GeSi3C3Sn [P3m1, No. 156], neutral Si-on-Ge antisite defect (site 1 of 2), 48-atom host supercell
functional: HSE12s
DOS within ~0.4 eV of EF: 0.097 states/eV per atom

LaNiAgSi2 [P4/nmm, No. 129], neutral missing Ni atom, 30-atom host supercell
functional: PBEsol
DOS within ~0.4 eV of EF: 0.418 states/eV per atom

MgScNi4 [F-43m, No. 216]
functional: rVV10
DOS within ~0.4 eV of EF: 0.827 states/eV per atom

HfPd3Ga2 [P-3m1], Cu substituting for Pd (next to 7 Ga, 1 Hf and 6 Pd), 1 in 18
functional: r2SCAN
DOS within ~0.4 eV of EF: 0.423 states/eV per atom